Calculations on amorphous Si0.52B0.24Y0.24O1.76 with r2SCAN+rVV10 (remark: a learned potential made the glass) yield a gravimetric density of 2.989 g/cm³, a Young's modulus (Y) of 64.5 GPa, a mean coordination of the cations of 4.34, a bond length (mean) of 1.825 Å and a formation energy per atom (E_form) of -3.07 eV atom⁻¹.
With r2SCAN+rVV10, we obtain for amorphous Te0.53In0.2Ge0.15As0.12 (remark: a learned potential made the glass) a gravimetric density of 5.538 g/cm³, a Young's modulus (Y) of 25.2 GPa, a mean coordination number (MCN) of 3.04, a bond length (mean) of 2.756 Å and a formation energy per atom (E_form) of -0.113 eV atom⁻¹.